DFT results

Compound; Space group; Functional; Remark; Formation energy referenced to the Immm phases of In3GaTe3Se and Al3GaTe3Se [meV atom⁻¹]
Al2GaInSeTe3; Immm; SevenNet-l3i5 (machine-learned potential); doubtful: the cell and its end members may not have kept one structure; 31.18